Ca2 Lu1 O6 Sb1 (#148) by GGA-PBEsol => mean atomic volume 13.0 A^3/atom
Cd3Zn2Se2Te3 (R3m) by Stillinger-Weber (force field) => mean atomic volume 29.2 A^3/atom